First-principles data

amorphous SiO2 with 4.1 OH per nm², reaction O-[C4H12NSi]* + Hf(MeCp)2Me(OMe) → O-Hf(MeCp)2(OMe)* + [C4H12NSi]Me (Hf(MeCp)2Me(OMe) = methoxo(methyl)bis(methylcyclopentadienyl)hafnium) at a full inhibitor layer of bis(dimethylamino)dimethylsilane (bound by SiMe2(NMe2)2 + H* → SiC4H12N* + C2H7N; 2.1 per nm²), 1.45 nm² cell
functional: rev-vdW-DF2//r2SCAN+rVV10
remark: not checked against measurements; a higher saddle may lie on the way; an unconfirmed saddle; one patch of a glass that a learned potential made; the slab has a lower form
ETS relative to the separated reactants: 1.98 eV
activation energy Ea referenced to the adsorbed state: 2.86 eV